Calculated properties

P21/c monoclinic phase of ZrO<sub>2</sub> with Eu dopants at 12.5% of cation sites and charge-neutralizing O vacancies at 3.12% of sites, zero external stress, random alloy modelled by one Zr<sub>28</sub>Eu<sub>4</sub>O<sub>62</sub> SQS by r2SCAN+rVV10 => mean Bader charge of Eu 2.21 e, mean Bader charge of Zr 2.67 e, mean Bader charge of O -1.35 e